Computed values

DFT-PBEsol run on InScSi₂O₇ (space group Imma, No. 74), -1% biaxial strain in the (001) plane finished: electron effective mass = 0.45 electron masses
GLLB-SC run on GeSiO₄ (space group Fdd2, No. 43), +1.5% uniaxial strain along [001] finished: electron effective mass = 0.55 electron masses
DFT (LDA) run on PtS2 (space group P63mc) finished: electron effective mass = 0.26 electron masses
HSE06+D3 run on PN₂Cl₅ (space group P1, No. 1) (remark: doubtful) finished: electron effective mass = 2.64 electron masses
DFT-PBEsol run on Pd₂BaS₄ (space group P2₁/m, No. 11), -0.8% biaxial strain in the (001) plane finished: electron effective mass = 0.98 electron masses
AK13 run on TiHfCa₂O₆ (space group P4/mbm, No. 127) (remark: doubtful) finished: electron effective mass = 0.93 electron masses
r²SCAN+D4 run on CB₄Cl₆O (space group R3m, No. 160), at 1 GPa (remark: doubtful) finished: electron effective mass = 1.95 electron masses
SG4 run on TlNO₂ (space group P3₁21, No. 152), -1.2% biaxial strain in the (0001) plane finished: electron effective mass = 0.99 electron masses
HSEsol run on Sr3TiSiO7 (space group I4mm) finished: electron effective mass = 0.56 electron masses
r²SCAN+D3(BJ) run on GaAlSe2 (space group P-6m2) finished: electron effective mass = 0.57 electron masses
rev-vdW-DF2 run on AgCuC₈N₆ (space group Cm, No. 8) (remark: doubtful) finished: electron effective mass = 3.91 electron masses
HSE12s+SOC run on Pb4MgS2Se3 (space group R-3m) (remark: doubtful) finished: electron effective mass = 0.27 electron masses